DFT results

Ag1 O3 Te1 in P21/m, No. 11 by hybrid DFT (HSE06) => energy of formation -0.7 eV per atom
B1 Ge2 Rh6 in P-62m, No. 189 by DFT (r2SCAN) => energy of formation -0.3 eV per atom
Fr4 S5 Sb2 in C2, No. 5 by r2SCAN+rVV10 => energy of formation -1.0 eV per atom
CdFeF5 in Immm by DFT (r2SCAN) => energy of formation -2.5 eV per atom
LiZnTlSb2 in Fmm2 by DFT (r2SCAN) => energy of formation -0.1 eV per atom
Li2FeH7 in Fmm2 by DFT (r2SCAN) => energy of formation -0.1 eV per atom
Cs2 Te4 Ti1 Zn1 in I-42m, No. 121 by DFT (PBE) => energy of formation -0.8 eV per atom
Bi2 Cl1 Lu1 O4 in P4/mmm, No. 123 by r2SCAN+rVV10 => energy of formation -2.3 eV per atom